Compound & Space group & System & Method & Remark & Result \\
\hline
the gas-phase dissociative ionization e⁻ + InH2I → InH2⁺ + I + 2 e⁻ & - & - & PBE0-D3(BJ)//ωB97X-D3(BJ) & not checked against measurements & thermochemical threshold Eth(0 K) 9.77 eV \\
a free-standing (101) film of 8 cation layers cut from polar orthorhombic (Pca21) HfO2 & - & polar axis c, with 1 × (Cl⁻ added on the positive face and H⁺ added on the negative face) per 36 Å² cell & one-shot HSE06 on r²SCAN+rVV10 orbitals and geometries & this method missed its lab check; sensitive to the arrangement of H; the k-mesh can miss a band edge & IE from the bulk valence band edge (P⁺ face) 8.25 eV; IP (bulk VBM, P⁻ surface) 6.87 eV \\
La2O3 (0001) facet (hexagonal phase, hydroxylated with OH, rearranged) with Br in place of OH at an areal density of 0.8 nm⁻² & - & reaction OH(surface) + 1/2 Br2(g) → Br(surface) + 1/2 O2(g) + 1/2 H2(g), 1.20 nm² cell & rev-vdW-DF2//r²SCAN+rVV10 & not checked against measurements & ΔEr averaged over coverage from 0 to this value 0.50 eV \\
free pair of neutral beryllium and gallium atoms & - & lowest electronic state found, relative to the separate atoms & scalar-relativistic LDA & not checked against measurements & interatomic potential energy U(r) at r = 0.35 Å 706.4 eV; interatomic potential energy U(r) at r = 0.4 Å 511.9 eV; interatomic potential energy U(r) at r = 0.45 Å 379.5 eV; interatomic potential energy U(r) at r = 0.5 Å 283.5 eV; interatomic potential energy U(r) at r = 0.6 Å 160.3 eV; interatomic potential energy U(r) at r = 0.7 Å 94.01 eV \\
gas-phase reaction ZnEt2(OMe2) → ZnEt2 + Me2O & - & - & ωB97M(2)//PBE0-D3(BJ) & not checked against measurements; a ligand is only loosely held & DH_298 (bond dissociation enthalpy) 28.6 kJ mol⁻¹ \\
gas-phase dissociative ionization e⁻ + InEt2Cl → InEt2 + Cl⁺ + 2 e⁻ & - & - & r²SCAN-D4//ωB97X-D3(BJ) & not checked against measurements & thermochemical threshold Eth(0 K) 17.34 eV \\
Al(N(CH3)2)2Cl adsorbed on Al-terminated γ-TiAl(110) & - & - & optB88-vdW//rev-vdW-DF2 & the same calculation in rev-vdW-DF2 missed its lab check on binding energies & harmonic ΔG_ads at 200 °C, 10 Pa -1.29 eV; harmonic ΔG_ads at 300 °C, 10 Pa -0.97 eV; harmonic ΔG_ads at 400 °C, 10 Pa -0.66 eV \\
gaseous GaMe2(OtBu) & - & name: (tert-butoxo)dimethylgallium & PBE0-D3(BJ)//ωB97X-D3(BJ) & not checked against measurements & ionisation energy (vertical) 9.00 eV; adiabatic ionization energy 8.31 eV \\
Pd(111) surface carrying 11.4 adsorbed hydrogen atoms per nm², with no termination before adsorption & - & reaction 1/2 H2(g) → H(surface), 0.79 nm² cell & RPBE//r²SCAN+rVV10 & r2SCAN+rVV10 missed its lab check; r2SCAN+rVV10's magnetism here may be an artefact & ΔEr averaged over coverage from 0 to this value -0.32 eV; ΔEr averaged over the coverage interval starting at 7.6 nm⁻² and ending at this coverage -0.28 eV \\
WC & P-6m2 & Cu on C's site, rich limits set by the pure elements or spontaneous vacancies, ignoring other compounds & RPBE on r²SCAN geometries & not checked against measurements & Cu impurity formation energy in the W-rich limit, referenced to bulk Cu 5.93 eV; Cu impurity formation energy in the C-rich limit, referenced to bulk Cu 6.33 eV \\
ethanethiol adsorbed on clean AlN(10-10) & - & coverage 1.08 per nm², intact & r²SCAN+rVV10 & at best metastable, as a reacted form is lower in r2SCAN+rVV10 & deformation energy of the substrate 0.13 eV; adsorbate contribution to the deformation energy 0.05 eV; interaction energy between the distorted adsorbate and distorted surface -1.60 eV; ΔEc,nl on adsorption (nonlocal dispersion term) -0.27 eV \\
clean Cu(111) & - & ordered monolayer of the thiol C7H8S (R-SH → RS* + ½ H2, R = benzyl), 3.64 molecules per nm², 1 per cell & BEEF-vdW on rev-vdW-DF2 geometries & this kind of calculation missed its lab check; without the metal adatoms that real thiolates bind; such changes were mostly too negative & work function change upon coating -0.95 eV \\
amorphous SiO2 & - & one NO molecule, at one cell's bottleneck, in a ring of 7 Si and 7 O atoms, centred 2.22 Å from the nearest atom of the undisturbed glass, closest contact N to O 2.51 Å, at the transition state & r²SCAN+rVV10 & a learned potential made the glass; the search can miss sites where the gas takes an electron or reacts & harmonic wavenumber ν̃ of the highest-frequency guest mode in a rigid glass matrix 1980 1/cm; 2nd highest harmonic frequency from the guest-only partial Hessian 260 1/cm; 3rd highest harmonic frequency of the guest (host atoms fixed) 220 1/cm; 4th highest harmonic frequency of the guest (host atoms fixed) 150 1/cm; 5th highest harmonic frequency of the guest (host atoms fixed) 120 1/cm \\
a-InGaZnO (In:Ga:Zn = 1:3:2) & - & O atom (bonded to 1 Ga and 2 Zn; 2.63 Å from the defect) at interstitial H (charge -1; as H on metal; nearest metals Zn at 1.7 Å, Zn at 1.7 Å, Ga at 2.8 Å, Ga at 3.0 Å and Ga at 3.4 Å) & r2SCAN meta-GGA & not checked against measurements; a learned potential made the glass; usually not the lowest form at this charge; without the cell's charged background, about 0.2 eV higher per unit of positive charge; with the core hole its sign may differ & initial-state O 1s binding energy relative to the average for oxygen in the defect-free film -0.30 eV; ΔEB(O 1s, initial state) with respect to the same site in the defect-free cell -0.07 eV \\
the reaction HCl* → Cl* + H* on Al/Ni-terminated NiAl(110) precovered with 8.5 O per nm² & - & 0.94 nm² cell & harmonic transition-state theory on RPBE//rev-vdW-DF2 & the barrier may be too high, as the path starts above the reactants' lowest state; the surface itself rearranges; the layer rearranges into a higher form than its reference, and a lower one may exist; the reactant is unbound in this method, so this means little & decadic logarithm of the forward rate coefficient in s⁻¹ at 200 °C 4.0; decadic logarithm of the forward rate coefficient in s⁻¹ at 300 °C 5.3; decadic logarithm of the forward rate coefficient in s⁻¹ at 400 °C 6.2 \\
SiC & F-43m & C vacancy at the Si core of the Lomer edge dislocation, Burgers vector 1/2⟨110⟩, line along ⟨110⟩, glide plane (001), core structure: 5/7 ring, one defect per 12.3 Å of line & r2SCAN meta-GGA & this method missed its lab check in Si; the crystal between the cell's cores is strongly sheared & Eb to the dislocation (q = +2, Eb > 0 attractive) 1.51 eV; Eb to the dislocation (q = +1, Eb > 0 attractive) 1.86 eV; Eb to the dislocation (q = 0, Eb > 0 attractive) 2.31 eV \\
OH-terminated a-MoO3 (4.1 OH/nm²) as a model for molybdenum native oxide & - & reaction MoCp2H2 → MoH(C5H5)2* + H* (MoCp2H2 = bis(cyclopentadienyl)dihydridomolybdenum), 1.46 nm² cell, gas at 10 Pa & transition-state theory on rev-vdW-DF2//r²SCAN+rVV10 & this method missed its lab check on sticking probabilities; one patch of a glass that a learned potential made; the path was followed in a higher electronic state; with estimated vibrations & activation energy for reaction out of the adsorbed state from the Arrhenius equation at 250 °C 0.84 eV; log10 of the rate constant from the adsorbed state in s⁻¹ at 250 °C 5.7; log10(k_−1/s⁻¹) for the reverse step at 250 °C 12.4; log10 of the forward turnover frequency in s⁻¹ at 250 °C, neglecting the reverse reaction 4.1 \\
gas-phase ion-pair process e⁻ + Rh(SiH3)(CO)4 → Rh(CO)4⁺ + SiH3⁻ + e⁻ & - & - & PBE0-D3(BJ)//ωB97X-D3(BJ) & not checked against measurements & thermochemical threshold Eth(0 K) 7.98 eV \\
diamond cubic Si & - & pair made of substitutional Sn and an interstitial H atom, charge 0, spin 1/2, about C3v symmetry, nucleus: Sn with 4 Si at 2.55 to 2.83 Å, part of the defect and with the most spin & HSE06 hybrid DFT & this charge is never the stable one; sensitive to the k-mesh & Voronoi spin population of the atom 0.288 electrons; s-orbital spin population in the atom's PAW sphere 0.039 electrons; spin-up minus spin-down p occupation in the atom's PAW sphere 0.166 electrons \\
bare TiN(100) & - & reaction [C5H7O2]* + Ru(EtCp)(dmpd) → dmpd* + [C5H7O2]Ru(EtCp)* (Ru(EtCp)(dmpd) = (2,4-dimethylpentadienyl)(ethylcyclopentadienyl)ruthenium) at a full inhibitor layer of acetylacetone (enol) (bound by Hacac → C5H7O2* + ½ H2; 3.4 per nm²), 1.78 nm² cell & r²SCAN+rVV10 & not checked against measurements; from a constrained structure, not a true saddle & ETS relative to the separated reactants 5.95 eV \\
Ru(acac)3 adsorbed on hydroxylated monoclinic ZrO2(-111), with 4.5 bridging OH per nm² & - & coverage 0.56 per nm², intact & r²SCAN+rVV10 & partly dissociated, with a bond stretched by over 18%; a bond of the surface opens & deformation energy of the substrate 0.63 eV; adsorbate contribution to the deformation energy 2.39 eV; interaction energy between the distorted adsorbate and distorted surface -4.90 eV; ΔEc,nl on adsorption (nonlocal dispersion term) -1.05 eV \\
C & Fd-3m & vacancy-assisted diffusion of substitutional B on C sites, path: the lowest for long-range travel, charge -2 & r2SCAN meta-GGA & the pair may not be bound; it may have changed its form; this method missed its lab check & migration energy at +2% biaxial strain in the (001) plane for the most favorable orientation 3.673 eV \\
surface reaction CCN_ads → CN_ads + C_ads at the Al/Sc-terminated (111) surface of Al3Sc & - & - & r²SCAN+rVV10//rev-vdW-DF2 & not checked against measurements; an adsorbed atom has sunk below the surface; the surface itself rearranges & ΔE_rxn (species adsorbed separately) -0.03 eV \\
MoO(C6H6) adsorbed on Mo(111) & - & - & rev-vdW-DF2 & - & Mo–O bond length in the adsorbate 1.98 Å \\
the gas-phase dissociative ionization e⁻ + SFBr → SF + Br⁺ + 2 e⁻ & - & - & r²SCAN-D4//ωB97X-D3(BJ) & not checked against measurements & thermochemical threshold Eth(0 K) 14.20 eV \\
amorphous InGaZnO4 of low density (5.53 g/cm³) & - & O atom (bonded to 3 In; 1.82 Å from the defect) at an O vacancy holding two H (charge +2; as one H on metal and a hydroxyl; the missing O was bonded to 3 In and 1 Ga; nearest metals Ga at 1.9 Å, In at 2.3 Å, In at 2.4 Å, In at 2.6 Å and In at 3.5 Å) & r2SCAN meta-GGA & not checked against measurements; a learned potential made the glass; includes a lasting rearrangement of the glass; without the cell's charged background, about 0.2 eV higher per unit of positive charge; with the core hole its sign may differ & initial-state O 1s binding energy relative to the average for oxygen in the defect-free film 0.02 eV; ΔEB(O 1s, initial state) with respect to the same site in the defect-free cell 0.42 eV \\
gaseous Mo(CO)3⁺ & - & doublet, cation of: tricarbonylmolybdenum & ωB97X-D3(BJ) & - & energy of zero-point vibrations 0.673 eV; lowest harmonic vibrational frequency 82 1/cm; highest harmonic vibrational frequency 2232 1/cm \\
NH3 on clean GaSb(110) & - & coverage 0.63 per nm², intact & r²SCAN+rVV10 & - & deformation energy of the substrate 0.15 eV; adsorbate contribution to the deformation energy 0.01 eV; interaction energy between the distorted adsorbate and distorted surface -1.38 eV; ΔEc,nl on adsorption (nonlocal dispersion term) -0.13 eV; ΔZPE of adsorption 0.11 eV; highest adsorbate harmonic frequency 3534 1/cm \\
antiparallel bilayer ZrSe2 with AbC AcB stacking & - & at +2% biaxial strain, sites lettered from the bottom, anions in capitals & HSE06-D3(BJ) on r²SCAN+rVV10 geometries & not checked against measurements & electrostatic potential step Δφ across the slab (vacuum above minus below) 39.8 mV \\
amorphous In-Zn-O with In:Zn = 1:1 & - & O atom (bonded to 1 In and 3 Zn; 3.49 Å from the defect) at interstitial H (charge +1; as a hydroxyl; nearest metals Zn at 2.5 Å, In at 2.6 Å, In at 2.6 Å, Zn at 2.6 Å and Zn at 2.9 Å) & HSE06 on r²SCAN geometries & such values missed their lab check; a learned potential made the glass; includes a lasting rearrangement of the glass & nuclear quadrupole coupling constant C_Q of ¹⁷O 3.53 MHz \\
gas-phase electron-impact dissociative ionization e + SiFCl → SiCl⁺ + F + 2e & - & - & PBE0-D3(BJ)//ωB97X-D3(BJ) & not checked against measurements & thermochemical threshold Eth(0 K) 13.57 eV \\
a-InGaZnO (In:Ga:Zn = 1:3:6) & - & H atom (neighbours Ga at 1.56 Å (which has 3 O), Zn at 2.08 Å (4 O); nearest O at 2.40 and 2.63 Å) at interstitial H (charge -1; as H on metal; nearest metals Ga at 1.6 Å, Zn at 2.1 Å, In at 2.7 Å, Zn at 3.2 Å and Ga at 3.3 Å) & HSE06 on r²SCAN geometries & such values missed their lab check, which had only other elements; a learned potential made the glass; usually not the lowest form at this charge; includes a lasting rearrangement of the glass & C_Q (e²qQ/h) of ²H 0.075 MHz; electric field gradient asymmetry parameter 0.14 \\